Calculated properties

We ran HSE on RhS2Te (space group C2/m) (+1.6% biaxial strain in the (001) plane) and found that its calculated bandgap is 0.00 eV.

We ran LDA on CrPdPt2 (space group P4/mmm) and found that its calculated bandgap is 0.00 eV.

We ran HSE on N4TaTiZr2 (space group Pmm2) and found that its calculated bandgap is 0.00 eV.

When RbHS (space group R3m) (on the lattice of CsHS) is calculated with HSE, the calculated bandgap is 3.88 eV.

We ran GGA-PBEsol on LuS2 (space group C2/m) and found that its calculated bandgap is 1.69 eV.

We ran PBE0 on Ba2Ga4S3SeTe4 (space group Pm) and found that its calculated bandgap is 2.75 eV.

When TaNbAg3 (space group Cmcm) is calculated with r²SCAN, the calculated bandgap is 0.00 eV.

We ran r²SCAN on Ca2NiPd (space group Fm-3m) and found that its calculated bandgap is 0.00 eV.

We ran HSE06+D3(BJ) on HfSSe (space group P3m1) (-2% biaxial strain in the (0001) plane) and found that its calculated bandgap is 0.48 eV.

When LaMg2Pt2 (space group I4/mmm) is calculated with HSE, the calculated bandgap is 0.00 eV.

When Cu2MgS4Si (space group I-42m) (+1.5% biaxial strain in the (001) plane) is calculated with HSE, the calculated bandgap is 2.90 eV. When unstrained Cu2MgS4Si (orthorhombic, Pmn21) is measured, the band gap is 3.2 eV.

We ran HSE on C3HfNbTa (space group Imm2) and found that its calculated bandgap is 0.00 eV.

When CdMgTe2 (space group P-4m2) is calculated with GGA-PBEsol, the calculated bandgap is 1.41 eV.

When InV2W (space group P4/mmm) is calculated with HSE, the calculated bandgap is 0.00 eV.

When C2N2Se2Sr (space group C2/c) (on the lattice of CaC2N2Se2) is calculated with evGW0@r2SCAN, the calculated bandgap is 5.61 eV.

We ran LC-ωPBE on AsB5Bi2P2 (space group C2) (at 10 GPa) and found that its calculated bandgap is 5.71 eV.

We ran HSE on C4GeHfTi2 (space group P3m1) (on the lattice of HfTi2SiC4) and found that its calculated bandgap is 1.36 eV.

We ran AM05 on GaPt2SbZr2 (space group I-42d) (+2.4% uniaxial strain along [110]) and found that its calculated bandgap is 0.95 eV.

When YZnPO (space group R-3m) (+2.25% shear strain between [1-100] and [11-20]) is calculated with HSE, the calculated bandgap is 1.92 eV.

When C4SiTaZr2 (space group P3m1) (-1.5% biaxial strain in the (11-20) plane) is calculated with SCAN, the calculated bandgap is 0.00 eV.

When zirconium(IV) sulfide (ZrS2) (space group R-3m) (+1.5% biaxial strain in the (0001) plane) is calculated with r2SCAN0, the calculated bandgap is 2.53 eV. Measurements on unstrained ZrS2 (phase not stated) find a band gap of 1.68 eV (indirect).

When strontia (SrO) (space group Pm-3m) is calculated with vdW-DF-cx, the calculated bandgap is 2.73 eV. Experiment gives SrO (Fm-3m) a band gap of 5.7 eV.

When CGeY3 (space group Pm-3m) is calculated with HSE, the calculated bandgap is 0.00 eV.

When AgS4ScTi (space group Imma) is calculated with r2SCAN+rVV10 (remark: doubtful: the gap is so narrow that the bands may be crossed or inverted), the calculated bandgap is 0.04 eV.

We ran TASK on AgCuZnSiSe4 (space group I-4) (+1% biaxial strain in the (100) plane) and found that its calculated bandgap is 1.37 eV.

When Sc2MnNi2Sn (space group P-3m1) is calculated with GGA-PBEsol, the calculated bandgap is 0.00 eV.

When RbScTe2 (space group P63/mmc) is calculated with LDA (VWN), the calculated bandgap is 0.79 eV.

We ran HSE on YIn4As5 (space group I-4m2) and found that its calculated bandgap is 0.66 eV.

We ran N12 on Ge6HfTaTi (space group P2) (at 4.5 GPa) and found that its calculated bandgap is 0.00 eV.

We ran B3LYP on cadmium metavanadate (CdV2O6) (space group Amm2) (on the lattice of ZnV2O6) and found that its calculated bandgap is 3.67 eV.

When AlGaN2 (space group P4/mmm) (-1.5% uniaxial strain along [100]) is calculated with AM05, the calculated bandgap is 1.08 eV.

We ran HSE on CoIr2Ni (space group I-4m2) and found that its calculated bandgap is 0.00 eV.